Computed values

Compound, Symmetry, System, Method, Remark, Result
Si4GeSn3, P2, +1.5% shear strain between [001] and [010], DFT-LDA, -, E_strain 0.913 meV/atom; tangential stress 0.791 GPa
V2O5, -, "2D sheet, +1.5% biaxial strain in its plane", PET-OMAD-S (machine-learned potential), -, E_strain 3.753 meV/atom; average in-plane stress (tensile positive) 2.495 N/m
ordered Zr0.25Ti0.75O2, Pm, "+2% uniaxial strain along [100], other dimensions held", GGA-PBEsol, -, E_strain 2.424 meV/atom; axial stress under uniaxial loading (tensile positive) 2.557 GPa
CuCl, I4_1/amd, +0.8% uniaxial strain along [100], PET-MAD-S 1.6 (machine-learned potential), -, E_strain 0.092 meV/atom; axial stress under uniaxial loading (tensile positive) 0.173 GPa
SrCaZrTiO6, P4/n, -1.2% uniaxial strain along [110], GGA-PBE, -, E_strain 1.535 meV/atom; axial stress under uniaxial loading (tensile positive) -3.005 GPa
In2TeSe, P-6m2, +3% biaxial strain in the (0001) plane, r²SCAN+D3(BJ), -, E_strain 12.42 meV/atom; ⟨σ∥⟩ (tension positive) 1.889 GPa
Mo2Nb2Ta2C3, C2/m, +3% biaxial strain in the (001) plane, MACE-MPA-0 (machine-learned potential), -, E_strain 31.28 meV/atom; ⟨σ∥⟩ (tension positive) 11.56 GPa
VTiCN, P4/mmm, "+3% uniaxial strain along [001], other dimensions held", GGA-PBEsol, doubtful, E_strain 16.74 meV/atom
ordered MoSe0.5Te1.5, Imm2, "+2% biaxial strain in the (010) plane, other dimensions held", rev-vdW-DF2, -, E_strain 9.508 meV/atom; ⟨σ∥⟩ (tension positive) 3.071 GPa
PtS2, P-3m1, +1% biaxial strain in the (0001) plane, GFN1-xTB (tight binding), -, E_strain 0.468 meV/atom; ⟨σ∥⟩ (tension positive) 0.458 GPa
Na3OI, Pm-3m, -2.4% biaxial strain in the (001) plane, RPBE, -, E_strain 4.532 meV/atom; ⟨σ∥⟩ (tension positive) -1.366 GPa
anhydrite (CaSO4), -, "+1.6% uniaxial strain along [100], other dimensions held", DFT-LDA, -, E_strain 1.415 meV/atom; axial stress under uniaxial loading (tensile positive) 2.254 GPa